| Compound | Case | Functional | Remark | Result |
|---|---|---|---|---|
| isolated slab with 8 metal-atom layers built from bulk ferroelectric Pca21 ZrO2 in the (001) orientation | polarization along the c axis, (1×2) surface cell, 1 O²⁻ added to the positive side and 1 removed from the negative side per 53 Å² | one-shot HSE06 on r2SCAN+rVV10 orbitals and geometries | not checked against measurements; rough, as the bare film leaves this phase | energy change from the bare film (per pair of charges put on the faces, negative if favorable) 2.825 eV |
| isolated slab with 8 metal-atom layers built from bulk ferroelectric Pca21 HfO2 in the (011) orientation | polar axis along c, 3 O per surface replaced by 2 F each, per 37 Å² cell | one-shot HSE06 on r2SCAN+rVV10 orbitals and geometries | not checked against measurements; includes the effect of the field from its faces' net charge; rough, as the bare film leaves this phase | energy change from the bare film (per O replaced by 2 F, taking up HF and giving off H2O, negative if favorable) -1.524 eV |
| isolated slab with 8 metal-atom layers built from bulk ferroelectric Pca21 Hf0.5Zr0.5O2 in the (011) orientation | both faces modified, each with 2 × (2 F replacing one O) per 37 Å² cell, Hf and Zr occupying alternate planes, polar along c | LDA on r2SCAN+rVV10 geometries | not checked against measurements; includes the effect of the field from its faces' net charge; rough, as the bare film leaves this phase | energy change from the bare film (per O replaced by 2 F, taking up HF and giving off H2O, negative if favorable) -2.035 eV |
| free-standing rutile (P42/mnm) TiO2(100) slab with 6 cation layers | 1 adsorbed NH3 per face in a 2×2 cell (54 Å²) | r2SCAN+rVV10 | - | energy change from the bare film (per NH3 taken up, negative if favorable) -1.452 eV |
| unsupported w-ZnO(0001) film (P6_3mc, 4 cation layers) | 2×2 cell, with 1 × (O²⁻ added on the positive face and O²⁻ taken off on the negative face) per 36 Å² cell | HSE06 on r2SCAN+rVV10 geometries | not checked against measurements; rough, as the bare film leaves this phase | energy change from the bare film (per pair of charges put on the faces, negative if favorable) 1.402 eV |
| unsupported w-AlN(0001) film (P6_3mc, 3 cation layers) | (2×2) cell, F⁻(ads) on the + face, H⁺(ads) on the − face, 3 of each per 33 Å² | HSE06 on r2SCAN+rVV10 geometries | not checked against measurements; rough, as the bare film leaves this phase | energy change from the bare film (per pair of charges put on the faces, taking up HF, negative if favorable) -2.557 eV |